Computed values

[r2SCAN meta-GGA] La4BiAsPTe in P2/m: mean separation ⟨d⟩ between phosphorus and its 6 closest neighbors = 3.048 angstrom